DFT results

crystal, system, functional, remark, result
SiH2Cl2 adsorbed on Si-terminated CoSi2(111) precovered with 16.1 Si per nm², 1.12 nm² cell, rev-vdW-DF2, -, net Bader charge on the adsorbate -0.05 e; work function change on adsorption -0.14 eV; highest harmonic wavenumber of the adsorbate 2210 cm-1
CH₂C(N)NH adsorbed on the Ni/Si termination of NiSi(111), -, rev-vdW-DF2, -, net Bader charge on the adsorbate -2.02 e; work function change on adsorption (one adsorbate per 1.16 nm²) -0.44 eV; highest harmonic wavenumber of the adsorbate 3401 cm-1
Al(EtCp)(CH3) adsorbed on Al-terminated RuAl(100), -, rev-vdW-DF2, -, net Bader charge on the adsorbate -1.04 e; work function change on adsorption (one adsorbate per 1.07 nm²) -0.04 eV; highest harmonic wavenumber of the adsorbate 3072 cm-1
CH₃CHCHCH₂/Ir(211), -, rev-vdW-DF2, -, net Bader charge on the adsorbate -0.05 e; work function change on adsorption (one adsorbate per 1.09 nm²) -0.80 eV; highest harmonic wavenumber of the adsorbate 3066 cm-1
P2* on Al-terminated θ-CuAl₂(001), -, rev-vdW-DF2, "the surface itself rearranges; some starts fell apart, so it may be short-lived", net Bader charge on the adsorbate -2.30 e; work function change on adsorption (one adsorbate per 1.46 nm²) 0.45 eV; highest harmonic wavenumber of the adsorbate 390 cm-1
Ru(cyclo[CCHCHCHCH]) adsorbed on Ru(101̄1), -, rev-vdW-DF2, -, net Bader charge on the adsorbate -0.42 e; work function change on adsorption (one adsorbate per 0.93 nm²) -0.83 eV; highest harmonic wavenumber of the adsorbate 3120 cm-1
MoO* on Si-terminated Mo₃Si(110), -, rev-vdW-DF2, -, net Bader charge on the adsorbate -0.69 e; work function change on adsorption (one adsorbate per 1.35 nm²) 0.08 eV; highest harmonic wavenumber of the adsorbate 600 cm-1
TiBr adsorbed on Si-terminated C49-TiSi2(021) (axes a < c < b), -, rev-vdW-DF2, -, net Bader charge on the adsorbate 0.65 e; work function change on adsorption (one adsorbate per 1.36 nm²) 0.25 eV; highest harmonic wavenumber of the adsorbate 351 cm-1